At the DFT-HSE06 level, a (001)-oriented Ta2Rh2In surface [I4/mmm] (d_slab = 8.4 Å) shows an E_vac − EF of 4.7 eV.